With r2SCAN, we obtain for MgAl2O4 (P3m1) an electron DOS effective mass of 0.42 m_e, a NC (300 K) of 6.7e+18 cm⁻³, an energy separation between the two lowest conduction bands of 1.07 eV, a mh of 6.8 m_e, a DOS effective mass m*_DOS (holes) of 15 m_e and a valence band effective density of states Nv at 300 K of 1.4e+21 cm⁻³. Calculations on C₁₀H₁₀N₂NiS₈ (P2₁/c, No. 14) with r²SCAN+rVV10 yield an electron DOS effective mass of 5.5 m_e, a NC (300 K) of 3.2e+20 cm⁻³, an energy separation between the two lowest conduction bands of 0.00 eV, a mh of 0.77 m_e, a DOS effective mass m*_DOS (holes) of 1.9 m_e and a valence band effective density of states Nv at 300 K of 6.6e+19 cm⁻³. With r²SCAN+rVV10, we obtain for Ag2 As1 Li1 Se4 (I-4, No. 82) an electron DOS effective mass of 0.37 m_e, a NC (300 K) of 5.6e+18 cm⁻³, an energy separation between the two lowest conduction bands of 1.41 eV, a mh of 0.92 m_e, a DOS effective mass m*_DOS (holes) of 1.4 m_e and a valence band effective density of states Nv at 300 K of 4e+19 cm⁻³. With r²SCAN+rVV10, we obtain for Rb₂(C₆HO₄Cl₂)₂(C₆H₂O₄Cl₂)·6H₂O (P-1, No. 2) an electron DOS effective mass of 12 m_e, a NC (300 K) of 1e+21 cm⁻³, an energy separation between the two lowest conduction bands of 0.07 eV, a mh of 3.7 m_e, a DOS effective mass m*_DOS (holes) of 5.8 m_e and a valence band effective density of states Nv at 300 K of 3.5e+20 cm⁻³. With r2SCAN, we obtain for F5 K1 Na1 Nb1 O1 (Pna2₁, No. 33) an electron DOS effective mass of 48 m_e, a NC (300 K) of 8.4e+21 cm⁻³, an energy separation between the two lowest conduction bands of 0.00 eV, a DOS effective mass m*_DOS (holes) of 38 m_e, a valence band effective density of states Nv at 300 K of 6e+21 cm⁻³ and a VB1–VB2 splitting of 0.00 eV. Calculations on B1 Ba1 F5 (Amm2, No. 38) with r2SCAN yield an electron DOS effective mass of 0.57 m_e, a NC (300 K) of 1.1e+19 cm⁻³, an energy separation between the two lowest conduction bands of 1.13 eV, a mh of 9.0 m_e, a DOS effective mass m*_DOS (holes) of 22 m_e and a valence band effective density of states Nv at 300 K of 2.6e+21 cm⁻³. Calculations on H9 N1 O13 Y4 (P2₁, No. 4) with r2SCAN yield an electron DOS effective mass of 22 m_e, a NC (300 K) of 2.6e+21 cm⁻³, an energy separation between the two lowest conduction bands of 0.00 eV, a mh of 11 m_e, a DOS effective mass m*_DOS (holes) of 8.1 m_e and a valence band effective density of states Nv at 300 K of 5.7e+20 cm⁻³. With r2SCAN, we obtain for K4Zn3PdF12 (Im-3m) an electron DOS effective mass of 14 m_e, a NC (300 K) of 1.4e+21 cm⁻³, a splitting between the lowest CB and the next like-spin CB of 0.00 eV, a mh of 2.7 m_e, a DOS effective mass m*_DOS (holes) of 3.5 m_e and a valence band effective density of states Nv at 300 K of 1.7e+20 cm⁻³. With r2SCAN, we obtain for Li₂Ca₂P₆O₁₈·8H₂O (P-1, No. 2) an electron DOS effective mass of 0.55 m_e, a NC (300 K) of 1e+19 cm⁻³, an energy separation between the two lowest conduction bands of 1.42 eV, a mh of 33 m_e, a DOS effective mass m*_DOS (holes) of 12 m_e and a valence band effective density of states Nv at 300 K of 1.1e+21 cm⁻³. With r²SCAN+rVV10, we obtain for In1 La3 Te6 (Cmc2₁, No. 36) an electron DOS effective mass of 1.2 m_e, a NC (300 K) of 3.2e+19 cm⁻³, an energy separation between the two lowest conduction bands of 0.08 eV, a mh of 0.55 m_e, a DOS effective mass m*_DOS (holes) of 1.0 m_e and a valence band effective density of states Nv at 300 K of 2.5e+19 cm⁻³. Calculations on Ir1 K3 O5 (P3₁21, No. 152) with r2SCAN yield an electron DOS effective mass of 8.0 m_e, a NC (300 K) of 5.7e+20 cm⁻³, a splitting between the lowest CB and the next like-spin CB of 0.00 eV, a mh of 19 m_e, a DOS effective mass m*_DOS (holes) of 9.8 m_e and a valence band effective density of states Nv at 300 K of 7.7e+20 cm⁻³. Calculations on FeNbO4 (C2/m) with r²SCAN+U yield an electron DOS effective mass of 3.6 m_e, a NC (300 K) of 1.7e+20 cm⁻³, a splitting between the lowest CB and the next like-spin CB of 0.06 eV, a mh of 5.4 m_e, a DOS effective mass m*_DOS (holes) of 7.7 m_e and a valence band effective density of states Nv at 300 K of 5.3e+20 cm⁻³. Calculations on Y3(SeO3)4F (P63) with r2SCAN yield an electron DOS effective mass of 14 m_e, a NC (300 K) of 1.3e+21 cm⁻³, an energy separation between the two lowest conduction bands of 0.00 eV, a mh of 18 m_e, a DOS effective mass m*_DOS (holes) of 20 m_e and a valence band effective density of states Nv at 300 K of 2.2e+21 cm⁻³. With r2SCAN, we obtain for HP-KB₃O₅ an electron DOS effective mass of 0.65 m_e, a NC (300 K) of 1.3e+19 cm⁻³, an energy separation between the two lowest conduction bands of 0.92 eV, a mh of 5.6 m_e, a DOS effective mass m*_DOS (holes) of 5.5 m_e and a valence band effective density of states Nv at 300 K of 3.3e+20 cm⁻³. Calculations on Cu1 O16 S2 Sb6 (P-1, No. 2) with r²SCAN+rVV10 yield an electron DOS effective mass of 17 m_e, a NC (300 K) of 1.7e+21 cm⁻³, a splitting between the lowest CB and the next like-spin CB of 2.34 eV, a mh of 5.4 m_e, a mh* (∥ layers) of 4.3 m_e and a DOS effective mass m*_DOS (holes) of 4.0 m_e. Calculations on C13H10F2N2O3 (P-1) with r²SCAN+rVV10 yield an electron DOS effective mass of 5.3 m_e, a NC (300 K) of 3.1e+20 cm⁻³, an energy separation between the two lowest conduction bands of 0.05 eV, a mh of 19 m_e, a DOS effective mass m*_DOS (holes) of 14 m_e and a valence band effective density of states Nv at 300 K of 1.3e+21 cm⁻³.